First-principles data

PBEsol gives ScInN2 (P4/mmm) (uniaxial strain ε = -1% along [100]) a lowest zone-centre optic mode frequency (negative when imaginary) of 151.6 cm^-1.
SCAN predicts that lonsdaleite Ge has a lowest zone-centre optic mode frequency (negative when imaginary) of 54.34 cm^-1.
MACE-MPA-0+D3(BJ) (machine-learned potential) gives an ultrathin sheet of MoS2 (under an in-plane biaxial strain of +2%) a lowest zone-centre optic mode frequency (negative when imaginary) of 247.6 cm^-1.
PBEsol predicts that Ti3GeO8 (Cmmm) has a lowest zone-centre optic mode frequency (negative when imaginary) of -115.8 cm^-1.
RPBE predicts that hcp In has a lowest zone-centre optic mode frequency (negative when imaginary) of 26.66 cm^-1.
PBEsol gives YNbO4 (P-4m2) a lowest zone-centre optic mode frequency (negative when imaginary) of -193.5 cm^-1.
MACE-MPA-0+D3(BJ) (machine-learned potential) predicts that TiSiO4 (P63mc) has a lowest zone-centre optic mode frequency (negative when imaginary) of -81.69 cm^-1.
rVV10 gives GeScSb3S7 (P3m1) a lowest zone-centre optic mode frequency (negative when imaginary) of 10.77 cm^-1.
PBE predicts that Al4PSb2As (Pmm2) (at 8 GPa) has a lowest zone-centre optic mode frequency (negative when imaginary) of 55.78 cm^-1.
MACE-MPA-0 (machine-learned potential) gives K2TaVO6 (P4mm) a lowest zone-centre optic mode frequency (negative when imaginary) of -232.8 cm^-1.
PET-MAD-S 1.6 (machine-learned potential) predicts that B20 RuGe (P213) has a lowest zone-centre optic mode frequency (negative when imaginary) of 102.1 cm^-1.
SevenNet-0 (machine-learned potential) predicts that In2GaN3 (Imm2) has a lowest zone-centre optic mode frequency (negative when imaginary) of 101.0 cm^-1.
PBE gives SiGe (R-3m) a lowest zone-centre optic mode frequency (negative when imaginary) of 77.79 cm^-1.
PBE gives wurtzite MgO (uniaxial strain ε = -2.4% along [1-100]) a lowest zone-centre optic mode frequency (negative when imaginary) of 174.8 cm^-1.
PET-MAD-S 1.6 (machine-learned potential) predicts that hexagonal WN (P-6m2) has a lowest zone-centre optic mode frequency (negative when imaginary) of 397.5 cm^-1.
PET-OMat-S (machine-learned potential) predicts that MnFeCo3Pd3 (P4mm) has a lowest zone-centre optic mode frequency (negative when imaginary) of 109.7 cm^-1.
r2SCAN+D3(BJ)-ATM predicts that hexagonal GaP (biaxially strained by +1.5% in the (0001) plane) has a lowest zone-centre optic mode frequency (negative when imaginary) of 81.26 cm^-1, a mean electronic dielectric constant ε∞ of 9.251 and a direction-averaged n(0) of 3.042. Experimentally, unstrained GaP (F-43m) has a refractive index of 3.45 (300 K). Experimentally, unstrained GaP (zincblende, F-43m) has an electronic permittivity of 9.036.
PBEsol gives HfZrO4 (P-4m2) (biaxially strained by -1.5% in the (100) plane) a lowest zone-centre optic mode frequency (negative when imaginary) of 80.38 cm^-1, a mean electronic dielectric constant ε∞ of 5.422 and a direction-averaged n(0) of 2.329.
PET-OMat-S (machine-learned potential) gives Hf3W3Ga2 (R32) a lowest zone-centre optic mode frequency (negative when imaginary) of 18.45 cm^-1.
r2SCAN predicts that LaTaO4 (P2/c) (+1% [001] uniaxial strain, lateral dimensions fixed) has a lowest zone-centre optic mode frequency (negative when imaginary) of 99.18 cm^-1.
r2SCAN gives WMo2 (P-3m1) (+1% biaxial strain in the (0001) plane) a lowest zone-centre optic mode frequency (negative when imaginary) of 175.9 cm^-1.
LDA predicts that Ca3SiO (Pm-3m) has a lowest zone-centre optic mode frequency (negative when imaginary) of 139.4 cm^-1.
PBEsol gives TiRuIrAl (P4mm) (biaxially strained by +3.6% in the (110) plane) a lowest zone-centre optic mode frequency (negative when imaginary) of 116.2 cm^-1.
PET-OMAD-S (machine-learned potential) gives K2InBiI6 (Fm-3m) a lowest zone-centre optic mode frequency (negative when imaginary) of -55.23 cm^-1.
LDA predicts that wurtzite CuH has a lowest zone-centre optic mode frequency (negative when imaginary) of 94.47 cm^-1.
PBEsol predicts that SbAlP2 (Cm) has a lowest zone-centre optic mode frequency (negative when imaginary) of 39.96 cm^-1.
PBEsol gives alpha-Ga (biaxially strained by -1% in the (100) plane) (remark: doubtful: the k-mesh, or the interpolation on it, may be too coarse) a lowest zone-centre optic mode frequency (negative when imaginary) of 62.88 cm^-1.
PBEsol gives MgCdZn2S4 (P3m1) (+1% biaxial strain in the (0001) plane) a lowest zone-centre optic mode frequency (negative when imaginary) of 42.00 cm^-1.
SevenNet-0 (machine-learned potential) predicts that BaHfFe2Si2 (P4mm) has a lowest zone-centre optic mode frequency (negative when imaginary) of 68.67 cm^-1.
PBEsol predicts that defect chalcopyrite CdIn2Te4 (I-4) has a lowest zone-centre optic mode frequency (negative when imaginary) of 45.39 cm^-1.
MACE-MPA-0 (machine-learned potential) gives Co2Ni2SiGe3 (Pm) a lowest zone-centre optic mode frequency (negative when imaginary) of 112.4 cm^-1.
PBE+D3(BJ) gives WReS3Te (P3m1) a lowest zone-centre optic mode frequency (negative when imaginary) of 24.61 cm^-1.